{"compound": "RbNbSe2", "space_group": "Pnma", "method": "r2SCAN+rVV10", "mean atomic volume [Å³/atom]": 28.1}
{"compound": "ScHf4O10H", "space_group": "Pca21, No. 29", "method": "r2SCAN meta-GGA", "rigidity modulus [GPa]": 88, "Young's modulus [GPa]": 229}
{"compound": "MgB4 (magnesium tetraboride)", "space_group": "Pnma, No. 62", "method": "r2SCAN meta-GGA", "net spin moment [μB/atom]": 0.00}
{"compound": "TlPd3", "space_group": "Pm-3m, No. 221", "method": "r2SCAN meta-GGA", "formation energy per atom [eV atom⁻¹]": -0.21}
{"compound": "VSb (vanadium antimonide)", "space_group": "Cmcm, No. 63", "method": "r2SCAN meta-GGA", "largest local moment [Bohr magnetons]": 2.21, "magnetic polarization J [T]": 0.00, "modulus of the electron spin polarization P(E_F) [%]": 0.00, "lowest energy among non-FM spin configurations, referenced to FM [meV per magnetic atom]": -188}
{"compound": "ordered GeTe0.25Se0.75", "space_group": "Pmn21, No. 31", "method": "the study of doping limits (r2SCAN+rVV10, against HSE06's band edges)", "n-type doping limit (E_CBM − E_F) [eV]": 0.80, "p-type Fermi-level pinning energy above the valence-band maximum [eV]": -0.47, "minimum of the electron and hole doping limits [eV]": -0.47}
{"compound": "Nb2La5O12", "space_group": "C2/m, No. 12", "method": "r2SCAN meta-GGA", "largest local moment [Bohr magnetons]": 0.20, "magnetic polarization J [T]": 0.00, "lowest energy among non-FM spin configurations, referenced to FM [meV per magnetic atom]": -4}
{"compound": "SiC53", "space_group": "F-43m", "method": "HSE06 hybrid DFT", "net spin moment [μB/atom]": 0.00}